First-principles data

## ordered Al2CSe0.5S0.5 (space group I-4, No. 82), temperature: 900
r2SCAN results
c-axis phonon thermal conductivity κph at T = 900 K (Boltzmann transport equation, r²SCAN meta-GGA): 10.29 W/m-K